{"compound": "Sr3NiRhO6", "space_group": "R-3c", "system": "Ni and Rh on each other's sites, charge: 0", "method": "r2SCAN+U", "formation energy of a close antisite pair [eV]": 1.20}
{"compound": "SrAu3Al2", "space_group": "#62", "system": "Al/Au site exchange, charge: 0", "method": "r2SCAN", "formation energy of a close antisite pair [eV]": 0.83}
{"compound": "antiperovskite Sc3InC", "space_group": "Pm-3m", "system": "In and Sc on each other's sites, charge: 0", "method": "r2SCAN", "formation energy of a close antisite pair [eV]": 5.68}
{"compound": "paramelaconite (Cu4O3)", "system": "Cu/O site exchange, charge: 0", "method": "r2SCAN", "remark": "ends as another defect, in which an exchanged atom lies far from the site that it was given", "formation energy of a close antisite pair [eV]": 4.81}